Relaxed structures from a DFT study of interstitial F in a stack of amorphous HfO2 between TiN(001) electrodes

They can include metastable forms and reference structures, such as a clean host or a free molecule. Learned potentials proposed many of the starting structures, and made any amorphous part.

A periodic cell (FHf53N65O106Ti65), relaxed in r2SCAN:
290
Lattice="10.79 0 0 0 10.79 0 -0.3902 -0.1193 27.2244" pbc="T T T"
Ti 2.408 0.704 0.044
Ti 1.623 4.907 0.047
Ti 5.706 5.704 0.019
N 7.779 6.136 0.048
N 1.156 6.924 0.03
Ti 3.252 7.322 0.047
N 0.328 0.3 0.059
N 4.485 1.145 0.053
Ti 6.542 1.659 0.06
N 8.631 1.976 0.063
Ti 10.698 2.297 0.082
Ti 8.161 4.054 0.054
Ti 9.857 6.544 0.078
Ti 7.325 8.127 0.055
Ti 0.755 9.025 0.096
Ti 4.881 9.864 0.073
Ti 9.077 10.757 0.102
N 2.406 0.724 2.13
Ti 4.481 1.14 2.125
N 6.549 1.567 2.13
Ti 8.627 1.978 2.146
N 10.708 2.382 2.12
Ti 2.007 2.789 2.097
N 4.061 3.219 2.087
Ti 6.125 3.626 2.093
N 8.205 4.052 2.122
Ti 10.296 4.467 2.088
N 1.578 4.865 2.106
Ti 3.631 5.295 2.085
N 5.715 5.706 2.09
Ti 7.789 6.128 2.138
N 9.868 6.535 2.135
Ti 1.159 6.934 2.138
N 3.235 7.359 2.113
Ti 5.318 7.782 2.129
N 7.377 8.203 2.114
Ti 9.449 8.603 2.076
N 0.745 9.023 2.15
Ti 2.825 9.437 2.061
N 4.889 9.858 2.136
Ti 6.949 10.297 2.069
N 9.043 10.696 2.141
Ti 0.33 0.32 2.158
N 4.474 1.147 4.244
Ti 6.553 1.55 4.247
N 8.627 1.974 4.244
Ti 10.701 2.387 4.215
N 1.987 2.803 4.22
Ti 4.058 3.227 4.218
N 6.133 3.636 4.212
Ti 8.209 4.049 4.224
N 10.289 4.464 4.219
Ti 1.585 4.875 4.205
N 3.644 5.292 4.22
Ti 5.708 5.711 4.22
N 7.799 6.127 4.232
Ti 9.876 6.545 4.246
N 1.159 6.953 4.225
Ti 3.229 7.379 4.226
N 5.311 7.786 4.216
Ti 7.393 8.215 4.233
N 9.459 8.616 4.237
Ti 0.743 9.039 4.239
N 2.82 9.447 4.238
Ti 4.891 9.856 4.242
N 6.967 10.276 4.229
N 0.329 0.316 4.262
Ti 2.406 0.719 4.261
Ti 9.041 10.686 4.262
N 6.552 1.557 6.344
Ti 8.621 1.982 6.346
Ti 1.967 2.803 6.34
N 4.055 3.221 6.328
Ti 6.136 3.628 6.318
N 8.214 4.046 6.328
Ti 10.304 4.468 6.327
N 5.725 5.712 6.306
Ti 7.807 6.12 6.339
Ti 1.141 6.96 6.309
N 3.236 7.373 6.316
Ti 5.331 7.798 6.302
N 7.399 8.204 6.341
N 0.742 9.04 6.349
Ti 0.324 0.332 6.367
N 2.391 0.748 6.362
Ti 4.463 1.17 6.382
N 10.694 2.394 6.371
N 1.573 4.883 6.363
Ti 3.655 5.274 6.369
N 9.88 6.538 6.352
Ti 9.479 8.612 6.377
Ti 2.81 9.465 6.41
N 4.895 9.869 6.35
Ti 6.972 10.269 6.372
N 9.042 10.692 6.381
Ti 3.242 7.345 8.296
Ti 2.344 0.783 8.424
Ti 6.559 1.538 8.398
N 1.963 2.827 8.444
Ti 4.059 3.293 8.394
N 6.136 3.631 8.371
Ti 8.206 3.997 8.385
N 10.298 4.471 8.418
Ti 5.725 5.741 8.362
Ti 9.961 6.515 8.43
N 1.172 6.974 8.414
N 5.32 7.796 8.403
Ti 7.398 8.238 8.404
Ti 0.724 9.004 8.402
Ti 4.95 9.805 8.397
N 0.326 0.337 8.548
N 4.453 1.179 8.543
N 8.583 1.969 8.523
Ti -0.101 2.456 8.523
Ti 1.531 4.885 8.503
N 3.65 5.334 8.532
N 7.813 6.118 8.48
N 9.495 8.61 8.529
N 2.838 9.418 8.538
N 6.967 10.25 8.53
Ti 9.027 10.698 8.469
O 8.231 4.088 10.405
O 5.742 5.748 10.414
O 10.42 2.31 10.459
O 7.644 8.155 10.491
O 0.759 9.222 10.518
O 2.45 0.578 10.585
O 6.535 1.282 10.57
O 4.085 3.338 10.56
O 1.687 5.179 10.562
Hf 7.697 6.001 10.648
O 9.84 6.507 10.58
O 4.805 10.046 10.632
O 9.014 10.623 10.641
Hf 4.442 1.41 10.722
Hf 3.777 5.329 10.746
Hf 2.846 9.257 10.677
O 3.426 7.377 11.112
Hf 0.289 0.574 11.181
Hf 8.315 2.243 11.168
Hf 9.711 8.519 11.205
Hf 6.778 9.889 11.345
Hf 0.542 5.59 12.157
O 7.215 3.105 12.638
O 5.708 8.48 12.561
O 1.314 1.358 12.732
O 9.57 1.556 12.657
O 7.637 6.164 12.703
O 8.337 9.054 12.679
O 4.144 1.64 12.772
O 4.222 5.41 12.818
O 10.465 7.397 12.778
O 2.69 9.282 12.816
O -0.111 9.928 12.789
O 10.023 4.306 12.921
O 6.929 0.275 12.995
O 1.911 3.985 13.042
Hf 3.949 7.486 13.283
O 1.849 6.577 13.515
Hf 2.787 0.428 13.757
Hf 3.806 3.593 13.752
Hf 9.026 -0.011 13.912
Hf 0.386 2.833 13.86
Hf 7.694 4.49 13.861
Hf 7.201 7.827 13.869
Hf 0.741 8.452 14.177
O 5.442 7.241 14.71
O 2.385 2.16 14.838
O 4.382 10.289 14.838
Hf 6.099 0.7 14.86
O 10.466 1.248 15.029
O 6.104 4.697 15.008
O 7.95 1.41 15.08
O 7.438 9.487 15.051
O 4.925 2.301 15.177
O 2.889 7.828 15.185
O 1.766 10.085 15.187
O 10.004 9.495 15.315
O 8.876 3.921 15.363
O 0.523 4.542 15.446
O 8.049 6.559 15.405
O 3.357 4.475 15.527
Hf 1.948 5.932 15.613
O 0.207 7.079 15.728
Hf 9.692 5.493 16.447
Hf 6.088 6.17 16.386
Hf 3.61 9.321 16.456
Hf 0.438 -0.014 16.604
Hf 9.008 2.34 16.626
Hf 3.45 2.586 16.648
O 6.335 -0.001 16.804
F 0.546 2.152 16.925
Hf 8.066 9.556 17.004
O 2.873 0.684 17.116
O 9.301 0.441 17.226
O 4.678 7.692 17.165
O 7.376 2.435 17.687
O 7.522 5.288 17.709
O 1.967 6.313 17.703
O 9.953 3.847 17.809
O 4.888 5.083 17.766
O 1.99 9.175 17.805
O 7.155 7.889 17.889
O 4.909 2.348 18.005
O 10.113 9.132 17.959
O 2.334 3.517 18.114
O 9.953 6.512 18.259
O 4.488 9.94 18.391
O 0.712 0.589 18.591
Hf 0.728 7.766 18.64
Hf 6.023 0.756 18.745
Hf 6.304 3.811 18.67
O 7.707 10.426 18.901
Hf 0.543 2.744 19.042
Hf 3.2 5.229 18.98
Hf 2.688 0.059 19.112
Hf 5.331 8.113 19.062
Hf 8.254 6.506 19.409
Hf 9.683 10.45 19.537
O 9.572 1.667 19.691
O 3.768 7.035 19.946
O 6.788 2.127 20.108
O 6.316 6.665 20.107
O 4.403 1.003 20.234
O 4.686 4.186 20.208
O 7.534 4.557 20.226
O 8.662 8.421 20.173
O 1.896 1.582 20.45
O 1.172 6.938 20.429
O 0.594 9.653 20.384
O 2.138 4.349 20.518
O 5.964 9.445 20.537
O 10.389 3.734 20.562
O 3.063 9.604 20.765
Hf 8.481 2.865 20.881
O 9.357 6.168 21.185
Hf 3.41 2.813 21.462
Hf 0.475 5.272 21.537
Hf 5.736 5.345 21.651
Hf 2.779 7.581 21.788
Hf 7.704 9.1 21.767
Hf 4.71 10.435 21.84
O 9.075 10.648 21.786
Hf 1.483 10.684 21.882
O 3.276 0.916 22.587
O 6.665 7.223 22.634
O 4.957 3.482 22.689
O 4.16 6.137 22.669
O 4.312 8.623 22.741
O 8.388 2.366 22.78
O 1.705 6.202 22.883
O 2.196 3.506 22.971
O 7.087 4.757 22.985
Hf 8.541 6.197 23.033
O 1.771 9.06 22.979
O 6.445 10.368 22.954
O 0.531 1.157 23.074
O 10.05 4.757 23.122
O 8.987 8.212 23.083
Hf 9.412 0.983 23.578
Hf 2.957 5.213 24.316
Hf 5.197 7.534 24.268
Hf 5.934 3.581 24.565
Hf 1.716 2.36 24.653
O 5.143 5.535 24.986
O 9.263 6.385 25.038
O 3.108 7.239 25
Hf 2.345 9.256 24.994
Hf 6.4 10.435 25.049
O 8.567 10.512 24.959
O 6.12 1.605 25.075
O 10.351 2.295 25.06
O 3.618 3.287 25.103
Hf 9.838 4.306 25.097
O 6.948 8.269 25.119
Hf 9.216 8.464 25.096
O 4.551 9.527 25.113
O 2.135 0.487 25.186
O 7.853 3.889 25.24
O 1.193 4.537 25.165
O 0.345 8.923 25.224
N 1.61 2.628 27.084
N 5.732 3.549 27.074
Ti 3.683 3.085 27.198
N 9.903 4.33 27.208
N 3.247 5.172 27.172
N 4.926 7.648 27.208
N 9.044 8.511 27.208
N 2.439 9.287 27.153
N 6.57 10.202 27.174

A periodic cell (FHf53N65O106Ti65), relaxed in r2SCAN:
290
Lattice="10.79 0 0 0 10.79 0 -0.3902 -0.1193 27.2244" pbc="T T T"
Ti 2.404 0.708 0.039
Ti 1.623 4.907 0.049
Ti 5.703 5.706 0.022
N 1.152 6.926 0.031
Ti 3.245 7.331 0.044
N 0.326 0.301 0.06
N 4.481 1.15 0.055
Ti 6.537 1.665 0.066
N 8.629 1.978 0.064
Ti 10.699 2.3 0.082
Ti 8.163 4.055 0.053
N 7.775 6.138 0.052
Ti 9.852 6.541 0.081
Ti 7.321 8.13 0.06
Ti 0.759 9.028 0.097
Ti 4.872 9.87 0.073
Ti 9.075 10.761 0.105
N 2.399 0.724 2.13
Ti 4.474 1.139 2.128
N 6.542 1.567 2.134
Ti 8.621 1.977 2.149
N 10.702 2.382 2.123
Ti 2.002 2.789 2.101
N 4.054 3.22 2.088
Ti 6.118 3.625 2.094
N 8.198 4.051 2.122
Ti 10.291 4.466 2.088
N 1.571 4.866 2.109
Ti 3.623 5.296 2.088
N 5.707 5.707 2.091
Ti 7.782 6.128 2.142
N 9.862 6.534 2.138
Ti 1.152 6.934 2.14
N 3.228 7.36 2.112
Ti 5.309 7.784 2.13
N 7.369 8.203 2.118
Ti 9.443 8.602 2.082
Ti 2.817 9.438 2.061
N 4.881 9.859 2.137
Ti 6.943 10.297 2.072
N 9.037 10.695 2.146
Ti 0.323 0.319 2.159
N 0.738 9.023 2.151
N 4.463 1.145 4.246
Ti 6.542 1.547 4.25
N 8.617 1.969 4.244
Ti 10.691 2.384 4.22
N 1.975 2.801 4.226
Ti 4.045 3.224 4.22
N 6.12 3.633 4.212
Ti 8.199 4.044 4.226
N 10.278 4.46 4.224
Ti 1.572 4.872 4.208
N 3.631 5.289 4.224
Ti 5.695 5.707 4.219
N 7.787 6.122 4.233
Ti 9.866 6.539 4.249
N 1.147 6.949 4.23
Ti 3.217 7.377 4.226
N 5.299 7.783 4.216
Ti 7.381 8.213 4.237
N 9.449 8.612 4.243
Ti 0.733 9.035 4.243
N 2.809 9.444 4.239
Ti 4.88 9.854 4.243
N 6.956 10.273 4.236
N 0.318 0.312 4.266
Ti 2.395 0.716 4.264
Ti 9.031 10.682 4.266
N 6.538 1.55 6.348
Ti 8.608 1.973 6.343
Ti 1.95 2.801 6.35
N 4.037 3.217 6.332
Ti 6.116 3.621 6.317
N 8.198 4.037 6.329
Ti 10.29 4.461 6.337
N 5.706 5.706 6.306
Ti 7.791 6.111 6.337
Ti 1.124 6.95 6.315
N 3.219 7.369 6.319
Ti 5.316 7.792 6.301
N 7.384 8.195 6.339
N 4.881 9.864 6.35
Ti 0.312 0.326 6.374
N 2.377 0.745 6.367
Ti 4.448 1.167 6.386
N 10.68 2.387 6.38
N 1.554 4.877 6.377
Ti 3.631 5.27 6.374
N 9.864 6.529 6.357
Ti 9.465 8.602 6.383
N 0.729 9.033 6.352
Ti 2.798 9.46 6.413
Ti 6.958 10.262 6.385
N 9.03 10.683 6.387
Ti 3.226 7.34 8.304
Ti 2.326 0.784 8.429
Ti 6.555 1.539 8.406
Ti 4.039 3.291 8.399
N 6.112 3.622 8.364
Ti 8.182 3.972 8.383
N 10.27 4.455 8.439
Ti 5.692 5.73 8.365
Ti 9.939 6.497 8.44
N 1.15 6.965 8.421
N 5.302 7.791 8.396
Ti 7.379 8.218 8.395
Ti 0.712 8.992 8.402
Ti 4.932 9.802 8.394
N 4.44 1.179 8.543
N 8.577 1.954 8.497
Ti 10.659 2.441 8.532
N 1.941 2.822 8.457
Ti 1.499 4.883 8.54
N 3.617 5.326 8.539
N 7.787 6.097 8.469
N 9.482 8.597 8.541
N 2.823 9.417 8.536
Ti 9.017 10.694 8.471
N 0.312 0.326 8.558
N 6.954 10.236 8.568
O 8.12 4.032 10.413
O 5.7 5.745 10.398
O 10.373 2.256 10.495
O 7.618 8.123 10.461
O 0.753 9.204 10.519
O 2.434 0.581 10.595
O 6.545 1.317 10.571
O 4.066 3.34 10.566
O 1.635 5.213 10.629
Hf 7.659 5.967 10.628
O 9.775 6.476 10.573
O 4.799 10.057 10.617
Hf 4.444 1.418 10.716
Hf 2.846 9.259 10.666
O 9.001 10.604 10.671
Hf 3.715 5.334 10.751
O 3.448 7.394 11.072
Hf 0.288 0.539 11.184
Hf 9.719 8.45 11.166
Hf 6.785 9.88 11.235
Hf 8.325 2.259 11.283
Hf 0.5 5.495 12.321
O 5.701 8.467 12.501
O 8.32 8.983 12.613
O 9.856 4.092 12.692
O 7.62 6.083 12.681
O 1.273 1.318 12.771
O 9.585 1.496 12.802
O 4.162 1.627 12.767
O 7.172 3.001 12.778
O 4.227 5.395 12.801
O 10.476 7.359 12.792
O 2.64 9.293 12.807
O -0.128 9.875 12.789
O 6.951 0.244 12.924
O 1.908 3.895 12.952
Hf 3.99 7.484 13.268
O 1.971 6.686 13.447
Hf 3.765 3.582 13.69
Hf 2.783 0.451 13.779
Hf 7.165 7.773 13.783
Hf 8.924 10.615 13.799
Hf 0.321 2.807 13.859
Hf 7.793 4.446 13.863
Hf 0.893 8.474 14.051
O 0.388 5.052 14.58
O 5.468 7.146 14.667
O 4.415 10.28 14.715
Hf 6.081 0.73 14.756
O 2.425 2.189 14.84
O 7.323 9.398 14.982
O 8.026 1.157 15.142
O 4.992 2.363 15.128
O 6.312 4.706 15.124
O 1.691 10.15 15.141
O 2.974 7.894 15.185
O 8.188 6.63 15.317
O 9.067 3.921 15.359
O 9.824 9.65 15.372
O -0.095 1.592 15.479
O 3.357 4.516 15.467
Hf 1.997 6.013 15.557
O 0.34 7.314 15.772
Hf 9.783 5.679 16.248
Hf 6.236 6.235 16.408
Hf 3.801 9.401 16.465
Hf 9.012 2.31 16.631
Hf 3.546 2.614 16.623
O 6.183 -0.044 16.714
Hf 0.398 10.645 16.65
F 0.817 4.883 16.844
Hf 8.042 9.65 16.89
O 3.326 0.664 17.06
O 4.87 7.794 17.125
O 9.341 0.468 17.447
O 7.298 2.398 17.592
O 7.707 5.281 17.663
O 2.285 6.551 17.713
O 2.005 9.336 17.695
O 5.044 5.215 17.798
O 7.315 7.878 17.82
O 10.056 3.388 17.919
O 4.94 2.524 18.049
O 10.172 9.141 17.965
O 1.06 1.08 18.13
O 2.459 3.548 18.095
O 10.075 6.482 18.198
Hf 0.853 7.77 18.523
O 4.511 9.884 18.507
Hf 5.973 0.838 18.651
Hf 6.433 3.857 18.659
O 7.571 10.391 18.828
Hf 3.313 5.267 18.939
Hf 2.701 0.103 19.049
Hf 5.461 8.12 19.067
Hf 0.709 2.848 19.157
Hf 8.377 6.503 19.371
Hf 9.535 10.36 19.579
O 9.829 1.521 19.957
O 6.893 2.125 20.03
O 3.906 7.053 20.002
O 6.46 6.652 20.094
O 0.73 9.981 20.097
O 4.476 1.034 20.219
O 4.75 4.236 20.22
O 7.694 4.548 20.18
O 8.676 8.483 20.195
O 1.981 1.607 20.443
O 2.134 4.392 20.448
O 1.216 7.067 20.383
O 10.412 3.799 20.616
O 5.978 9.356 20.634
O 3.08 9.658 20.775
Hf 8.586 2.811 20.861
O 9.419 6.247 21.184
Hf 3.464 2.857 21.461
Hf 0.501 5.356 21.518
Hf 5.757 5.407 21.653
Hf 1.502 -0.022 21.819
Hf 2.824 7.644 21.765
Hf 7.671 9.055 21.847
Hf 4.727 10.466 21.824
O 9.089 10.575 21.851
O 3.299 0.967 22.578
O 4.981 3.507 22.696
O 4.194 6.176 22.69
O 6.668 7.249 22.659
O 8.428 2.363 22.771
O 4.282 8.681 22.804
O 2.231 3.552 22.946
O 1.745 6.253 22.852
O 1.721 9.12 22.925
O 7.104 4.781 22.971
Hf 8.575 6.186 23.04
O 6.455 10.384 22.97
O 0.555 1.207 23.061
O 10.103 4.807 23.128
O 9.014 8.184 23.11
Hf 9.439 0.971 23.576
Hf 2.967 5.229 24.306
Hf 5.185 7.552 24.303
Hf 1.731 2.374 24.626
Hf 5.941 3.593 24.573
Hf 2.335 9.274 24.948
O 5.141 5.544 24.999
O 3.097 7.254 25.006
O 8.575 10.516 24.972
O 6.117 1.618 25.078
O 10.367 2.298 25.065
O 3.62 3.297 25.098
Hf 9.851 4.304 25.097
O 9.255 6.38 25.056
O 6.95 8.282 25.129
Hf 9.216 8.463 25.112
O 4.553 9.543 25.142
Hf 6.405 10.45 25.063
O 2.136 0.5 25.177
O 7.861 3.892 25.234
O 1.205 4.543 25.156
O 0.349 8.925 25.221
N 1.609 2.634 27.087
N 5.731 3.554 27.074
N 2.435 9.292 27.133
Ti 3.678 3.087 27.199
N 9.903 4.33 27.205
N 3.244 5.176 27.176
N 4.923 7.651 27.202
N 9.042 8.512 27.219
N 6.567 10.206 27.184

A periodic cell (FHf53N65O106Ti65), relaxed in r2SCAN:
290
Lattice="10.79 0 0 0 10.79 0 -0.3902 -0.1193 27.2244" pbc="T T T"
Ti 2.408 0.701 0.046
Ti 1.622 4.906 0.049
Ti 5.707 5.701 0.02
N 7.78 6.134 0.048
N 1.156 6.922 0.032
Ti 3.251 7.322 0.047
N 0.329 0.297 0.062
N 4.485 1.144 0.056
Ti 6.541 1.659 0.063
N 8.631 1.974 0.063
Ti 10.698 2.296 0.081
Ti 8.163 4.052 0.052
Ti 9.858 6.537 0.079
Ti 7.328 8.124 0.057
Ti 0.757 9.023 0.098
Ti 4.88 9.865 0.076
Ti 9.079 10.754 0.102
N 2.405 0.723 2.132
Ti 4.48 1.138 2.128
N 6.548 1.566 2.132
Ti 8.627 1.976 2.146
N 10.707 2.381 2.121
Ti 2.006 2.788 2.099
N 4.061 3.218 2.088
Ti 6.125 3.625 2.093
N 8.204 4.05 2.121
Ti 10.295 4.464 2.087
N 1.578 4.864 2.107
Ti 3.63 5.294 2.088
N 5.715 5.705 2.091
Ti 7.789 6.127 2.138
N 9.868 6.533 2.135
Ti 1.159 6.932 2.139
N 3.235 7.358 2.113
Ti 5.318 7.781 2.129
N 7.377 8.201 2.116
Ti 9.449 8.601 2.079
Ti 2.825 9.435 2.063
N 4.888 9.857 2.138
Ti 6.949 10.296 2.072
N 9.043 10.695 2.142
Ti 0.329 0.319 2.159
N 0.745 9.022 2.151
N 4.473 1.147 4.245
Ti 6.552 1.549 4.247
N 8.626 1.973 4.244
Ti 10.7 2.387 4.216
N 1.985 2.803 4.222
Ti 4.057 3.226 4.219
N 6.131 3.636 4.211
Ti 8.208 4.048 4.223
N 10.288 4.463 4.219
Ti 1.583 4.874 4.206
N 3.643 5.291 4.221
Ti 5.707 5.71 4.219
N 7.798 6.126 4.231
Ti 9.876 6.543 4.245
N 1.158 6.952 4.226
Ti 3.228 7.379 4.226
N 5.31 7.785 4.216
Ti 7.391 8.214 4.233
N 9.458 8.616 4.238
Ti 0.742 9.038 4.24
N 2.819 9.446 4.239
Ti 4.89 9.855 4.242
N 6.966 10.276 4.23
N 0.327 0.315 4.263
Ti 2.405 0.718 4.262
Ti 9.04 10.686 4.263
N 6.55 1.556 6.343
Ti 8.619 1.982 6.345
Ti 1.965 2.803 6.341
N 4.053 3.221 6.328
Ti 6.133 3.628 6.317
N 8.213 4.045 6.326
Ti 10.303 4.468 6.327
N 5.723 5.712 6.305
Ti 7.805 6.119 6.337
Ti 1.139 6.96 6.309
N 3.234 7.373 6.317
Ti 5.329 7.797 6.302
N 7.397 8.203 6.339
N 0.74 9.04 6.348
N 4.893 9.869 6.35
Ti 0.322 0.332 6.369
N 2.389 0.749 6.364
Ti 4.461 1.17 6.382
N 10.692 2.394 6.371
N 1.572 4.883 6.364
Ti 3.652 5.274 6.367
N 9.879 6.538 6.35
Ti 9.477 8.612 6.376
Ti 2.808 9.465 6.411
Ti 6.969 10.268 6.373
N 9.04 10.691 6.38
Ti 3.24 7.343 8.297
Ti 2.342 0.786 8.424
Ti 6.556 1.539 8.395
N 1.96 2.828 8.446
Ti 4.057 3.296 8.394
N 6.134 3.631 8.369
Ti 8.203 3.994 8.381
N 10.297 4.472 8.418
Ti 5.719 5.74 8.361
Ti 9.962 6.513 8.428
N 1.17 6.975 8.415
N 5.318 7.796 8.403
Ti 7.396 8.237 8.398
Ti 0.721 9.005 8.4
Ti 4.945 9.804 8.396
N 4.45 1.18 8.543
N 8.58 1.969 8.518
Ti -0.105 2.458 8.521
Ti 1.533 4.886 8.505
N 3.649 5.334 8.536
N 7.811 6.117 8.473
N 9.493 8.61 8.528
N 2.834 9.42 8.536
N 6.964 10.248 8.536
Ti 9.025 10.7 8.466
N 0.323 0.339 8.552
O 8.225 4.087 10.403
O 5.74 5.746 10.413
O 10.403 2.313 10.461
O 7.643 8.153 10.483
O 0.753 9.227 10.512
O 2.452 0.578 10.61
O 6.533 1.286 10.56
O 4.082 3.338 10.554
O 1.693 5.18 10.561
Hf 7.701 6.001 10.633
O 9.839 6.511 10.576
O 4.798 10.047 10.627
O 9.007 10.626 10.638
Hf 4.445 1.416 10.722
Hf 2.839 9.254 10.67
Hf 3.783 5.326 10.766
O 3.42 7.377 11.113
Hf 0.279 0.581 11.176
Hf 8.307 2.246 11.171
Hf 9.712 8.518 11.193
Hf 6.771 9.888 11.309
Hf 0.567 5.601 12.161
O 5.697 8.477 12.543
O 7.19 3.108 12.634
O 1.282 1.387 12.731
O 9.545 1.557 12.671
O 7.628 6.175 12.685
O 8.334 9.055 12.668
O 4.196 1.641 12.786
O 4.222 5.426 12.832
O 10.485 7.416 12.77
O 2.64 9.271 12.807
O -0.121 9.946 12.782
O 10.041 4.316 12.896
O 6.909 0.256 12.968
O 1.926 4.025 13.066
Hf 3.939 7.5 13.289
O 1.861 6.606 13.53
Hf 2.78 0.444 13.707
Hf 3.84 3.606 13.824
Hf 7.64 4.513 13.845
Hf 7.18 7.835 13.845
Hf 8.983 -0.026 13.873
Hf 0.391 2.881 13.87
Hf 0.765 8.484 14.159
O 5.435 7.24 14.705
Hf 6.011 0.696 14.816
O 2.43 2.178 14.768
O 4.36 10.245 14.759
O 7.884 1.363 15.029
O 6.049 4.694 14.992
O 7.428 9.467 15.05
O 10.42 1.372 15.124
O 4.883 2.291 15.24
O 2.875 7.871 15.205
O 1.748 10.156 15.16
O 8.851 3.928 15.31
O 9.999 9.544 15.294
O 0.511 4.578 15.435
O 8.051 6.536 15.36
O 3.327 4.48 15.592
Hf 1.953 5.972 15.627
O 0.195 7.104 15.737
Hf 9.674 5.499 16.391
Hf 6.099 6.193 16.389
Hf 0.399 0.03 16.541
Hf 8.836 2.32 16.55
Hf 3.671 9.362 16.477
Hf 3.313 2.566 16.697
O 6.219 -0.034 16.767
F 1.117 2.158 16.82
Hf 8.028 9.575 17.006
O 3.041 0.595 17.148
O 9.275 0.477 17.244
O 4.737 7.735 17.153
O 7.246 2.398 17.645
O 10.003 3.623 17.679
O 7.573 5.256 17.659
O 2.005 6.338 17.702
O 4.933 5.188 17.815
O 2 9.156 17.792
O 7.202 7.859 17.871
O 10.067 9.107 17.945
O 4.83 2.434 18.042
O 9.994 6.407 18.242
O 2.353 3.585 18.255
O 0.674 0.609 18.503
O 4.493 9.898 18.483
Hf 0.726 7.755 18.596
Hf 5.958 0.814 18.71
Hf 6.294 3.844 18.678
O 7.638 10.436 18.876
Hf 0.526 2.687 18.954
Hf 3.226 5.276 19.026
Hf 2.641 -0.013 19.124
Hf 5.373 8.108 19.079
Hf 8.29 6.499 19.398
Hf 9.65 10.42 19.538
O 9.589 1.625 19.766
O 3.819 7.072 19.99
O 6.815 2.154 20.086
O 6.374 6.659 20.125
O 4.745 4.21 20.213
O 7.608 4.566 20.168
O 8.683 8.443 20.168
O 4.436 1 20.258
O 0.66 9.729 20.305
O 1.911 1.577 20.413
O 1.187 6.962 20.401
O 10.459 3.763 20.47
O 5.971 9.378 20.604
O 2.272 4.471 20.657
O 3.075 9.609 20.803
Hf 8.51 2.882 20.87
O 9.379 6.183 21.181
Hf 3.419 2.835 21.46
Hf 0.501 5.276 21.531
Hf 5.727 5.379 21.672
Hf 2.776 7.603 21.803
Hf 7.705 9.076 21.791
Hf 4.723 10.44 21.85
O 9.102 10.605 21.805
Hf 1.494 -0.068 21.886
O 3.268 0.921 22.592
O 4.937 3.506 22.705
O 4.155 6.158 22.692
O 6.662 7.218 22.665
O 8.394 2.349 22.761
O 4.288 8.642 22.793
O 7.1 4.739 22.949
O 1.689 6.228 22.899
O 2.191 3.497 22.99
Hf 8.555 6.176 23.028
O 1.735 9.078 22.975
O 6.466 10.369 22.965
O 0.529 1.182 23.075
O 10.053 4.726 23.099
O 8.996 8.186 23.09
Hf 9.412 0.969 23.57
Hf 2.951 5.211 24.313
Hf 5.192 7.536 24.296
Hf 5.927 3.578 24.573
Hf 1.712 2.358 24.659
O 5.146 5.532 24.993
O 9.272 6.372 25.033
O 3.102 7.238 25.017
Hf 2.345 9.256 24.983
O 8.575 10.505 24.967
O 6.117 1.604 25.077
O 10.348 2.288 25.069
O 3.617 3.287 25.114
Hf 9.84 4.296 25.093
O 6.953 8.272 25.13
Hf 9.219 8.453 25.099
O 4.555 9.534 25.136
Hf 6.408 10.434 25.058
O 2.133 0.483 25.187
O 7.849 3.892 25.232
O 1.189 4.538 25.168
O 0.348 8.918 25.229
N 1.609 2.627 27.089
N 5.732 3.547 27.075
Ti 3.681 3.083 27.199
N 9.902 4.326 27.206
N 3.247 5.17 27.177
N 4.928 7.646 27.206
N 9.046 8.507 27.21
N 2.439 9.285 27.15
N 6.572 10.201 27.181
